r2SCAN with HSE06 band edges run on tetragonal BiAgF4 in No. 123, O substituting for F, under the most favorable growth conditions for the defect (remark: further charges may be stable) finished: formation energy with Fermi level in mid gap = 1.42 eV
r2SCAN with HSE06 band edges run on trigonal AlScTeO6 in No. 163, Si substituting for Al, under the most favorable growth conditions for the defect (remark: further charges may be stable) finished: formation energy with Fermi level in mid gap = 0.55 eV
r2SCAN with HSE06 band edges run on orthorhombic LaV2O9I in No. 57, Si substituting for vanadium, equilibrated with the material's decomposition phases, lattice site 4c (0.47, 0.25, 0) (remark: further charges may be stable) finished: formation energy with Fermi level in mid gap = 1.36 eV
r2SCAN with HSE06 band edges run on ZrP2O7 in Pnnm, Cl on O's site, site 8h at 0.2 0.93 0.27, in the growth that favours it most (remark: The perfect crystal gains by a distortion that a defect or a carrier set off in another calculation, so it is probably unstable at 0 K, and these numbers are for the undistorted form) finished: formation energy with Fermi level in mid gap = 0.39 eV